- amorphous In-Ga-Zn oxide (In:Ga:Zn = 4:1:1), In atom (bonded to 5 O; 3.24 Å from the defect) at an O vacancy (charge +2; the missing O was bonded to 2 In and 1 Ga; nearest metals In at 2.5 Å, Ga at 2.6 Å, In at 2.6 Å, In at 3.2 Å and In at 3.5 Å): r2SCAN (remark: not checked against measurements; a learned potential made the glass; without the cell's charged background, about 0.2 eV higher per unit of positive charge; with the core hole its sign may differ) initial-state In 1s core-level shift (CLS) from the mean In binding energy in the defect-free film -0.14 eV, initial-state contribution to the In 1s binding energy shift, referenced to the same atom with no defect present -0.04 eV